DFT results

Q: What does PW6B95-D3(BJ)//ωB97X-D3(BJ) give for the protonolysis reaction MoOCl₃(g) + N₂H₄(g) → MoO(NH₂NH)Cl₂(g) + HCl(g) (remark: the same calculation in ωB97M-V missed its lab check on activation energies)?
A: The enthalpy of the doublet transition state relative to the separated reactants at 298 K is -23.8 kJ mol⁻¹.

Task: estimate the PBE0-D3(BJ)//ωB97X-D3(BJ) result for the reactant adduct in the vapor-phase protolysis step SnCl₄ + CH₃CH₂OH → Sn(CH₃CH₂O)Cl₃ + HCl (singlet) (remark: not checked against measurements).
Answer: ΔH(298 K) relative to separated reactants -39.0 kJ mol⁻¹

Q: What does transition-state theory on RPBE with r²SCAN+rVV10's prefactor give for a single Sb adatom on Al(100) (remark: the same calculation in r2SCAN+rVV10 missed its lab check on barriers)?
A: The site-to-site jump frequency per path along the easiest direction at 25 °C is 26 s⁻¹, the site-to-site jump frequency per path along the easiest direction at 100 °C is 3900 s⁻¹, the site-to-site jump frequency per path along the easiest direction at 250 °C is 1.2e+06 s⁻¹ and the site-to-site jump frequency per path along the easiest direction at 400 °C is 2.9e+07 s⁻¹.

Q: What does rev-vdW-DF2 give for an ordered monolayer of the thiol C8H18S (R-SH → RS* + ½ H2, R = octyl) on bare θ-TaN(0001), ending in Ta (4.48 molecules per nm², 1 per cell)?
A: The tail gauche bond count is 0 per cell, the average number of bonds anchoring the adsorbate to the surface is 3 per molecule and the mean d(S_mol–Ta_surf) is 2.55 Å.